Calculations on an O atom (bonded to 1 In, 1 Ga and 1 Zn; 3.04 Å from the defect) at an O vacancy (charge +2; the missing O was bonded to 2 In and 1 Ga; nearest metals In at 2.3 Å, In at 2.5 Å, Ga at 3.0 Å, In at 3.2 Å and Ga at 3.4 Å) in amorphous InGaZnO4 with LAK on r²SCAN geometries (remark: such values missed their lab check; a learned potential made the glass) yield a ¹⁷O quadrupole coupling constant (C_Q) of 4.64 MHz.